First-principles data

amorphous indium gallium zinc oxide with an atomic ratio of In:Ga:Zn = 1:3:2, O atom (bonded to 1 Ga and 3 Zn at 1.87 to 2.12 Å), defect-free, melt-quenched sample 4 by HSE06 on r2SCAN geometries (remark: such values missed their lab check; a learned potential made the glass) => nuclear quadrupole coupling constant C_Q of ¹⁷O 1.87 MHz